DFT results

The initial uptake of bis(ethylcyclopentadienyl)ruthenium after the inhibitor 1,3-dimethylimidazol-2-ylidene (100 Pa; a layer with a one-molecule gap in each cell wherever it stays) on bare Ru(0001) versus methylated amorphous SiO2 (a model of SiOCH), with 2.8 Si-CH3 and 1.4 OH per nm² (precursor at 10 Pa) was studied in transition-state theory on rev-vdW-DF2//r2SCAN+rVV10 (no better than guessing on published processes) (remark: this method missed its lab check on sticking probabilities; first steps on ideal surfaces, not a film's selectivity; one patch of a glass that a learned potential made; the slab may have a lower form; this approach missed its lab check on selectivity; uptake on Ru(0001) is rough; uptake on SiOCH may be too high), where its log10 of the ratio of the uptake rate on Ru(0001) to that on SiOCH at 250 °C equals 10.9 and its log10 of the ratio of the uptake rate on Ru(0001) to that on SiOCH at 350 °C equals 8.5.